DFT results

We ran r²SCAN on ZnCuLa in Pmma, No. 51 and found that its bare plasma frequency ω_pl is 4.16 eV, its rms Fermi velocity ⟨v_F²⟩^(1/2) is 4.36 ×10⁵ m/s, its ρλ is 13.7 ×10⁻¹⁶ Ω m², its ħω_p,min is 3.83 eV, its maximum plasma energy ħω_p is 4.74 eV and its product of bulk resistivity and mean free path (ρ_0λ) along the optimal axis is 10.8 ×10⁻¹⁶ Ω m². When Ga5Sr3 in Cmcm, No. 63 is calculated with r²SCAN, the calculated band gap E_g is 0.0 eV. When TiMn3MgO8 in P1, No. 1 is calculated with r²SCAN+U shifted to the HSE06 gap, the long-wavelength index of refraction is 2.16, the ε_inf is 4.66, the refractive index n (λ = 589 nm) is 2.26, the long-wavelength birefringence is 0.191, the birefringence (λ = 589 nm) is 0.217 and the direct absorption edge (α = 1 μm⁻¹) is 2.67 eV. When V5TlS8 in Cm, No. 8 is calculated with r²SCAN, the elastic stiffness C44 is 44.5 GPa, the elastic stiffness C55 is 35.0 GPa, the elastic stiffness C66 is 43.4 GPa, the elastic stiffness C15 is 1.2 GPa, the elastic stiffness C25 is 7.0 GPa and the elastic stiffness C35 is 13.0 GPa. We ran HSE06 on CrInNa2F8 in Cmmm, No. 65 and found that its calculated smallest direct gap is 5.34 eV. When Pt2BaS4 in P21/m, No. 11 is calculated with r²SCAN shifted to the HSE06 gap, the long-wavelength index of refraction is 2.82, the ε_inf is 7.98, the refractive index n (λ = 589 nm) is 3.19, the long-wavelength birefringence is 0.225, the birefringence (λ = 589 nm) is 0.446 and the direct absorption edge (α = 1 μm⁻¹) is 2.31 eV. When ilmenite-type MnGeO3 in R-3 is calculated with r²SCAN+U, the average partial charge on manganese by Bader partitioning is 1.54 e, the average partial charge on germanium by Bader partitioning is 2.51 e and the average partial charge on oxygen by Bader partitioning is -1.35 e. When BiNiTi in Pmma, No. 51 is calculated with r²SCAN+rVV10, the Ni NQCC (absolute value) is 28.7 MHz, the highest nuclear quadrupole resonance frequency of nickel is 14.7 MHz, the EFG V_zz (Bi) is 32.3 ×10²¹ V/m², the η_Q(Bi) is 0.80, the Bi NQCC (absolute value) is 330 MHz and the highest nuclear quadrupole resonance frequency of bismuth is 52.0 MHz. We ran r²SCAN on FeCrSc in C2/m, No. 12 and found that its average partial charge on scandium by Bader partitioning is 1.42 e, its average partial charge on chromium by Bader partitioning is -0.39 e and its average partial charge on iron by Bader partitioning is -1.02 e. When VTaAm2O6 in P21/c, No. 14 is calculated with r²SCAN+U, the magnetic moment is 1.0 μ_B/atom. We ran r²SCAN on Pt5Ti3 in Ibam, No. 72 and found that its average partial charge on titanium by Bader partitioning is 1.63 e and its average partial charge on platinum by Bader partitioning is -0.98 e. When PtNb6Ta in Pm-3, No. 200 is calculated with r²SCAN, the calculated SOC-corrected band gap is 0.00 eV.